| Formula | Space group | Case | Theory | Density of states within about 0.2 eV of the Fermi level [states/eV per atom] |
|---|---|---|---|---|
| ordered NiGe$_{0.5}$Si$_{0.5}$ | - | slab cut parallel to the (100) plane, about 9 Å thick, with Pd for the outermost Ge | PBE | 0.492 |
| B2 rhodium aluminide(110) surface | Pm$\bar{3}$m, #221 | 12.7 Å film | PBEsol | 0.330 |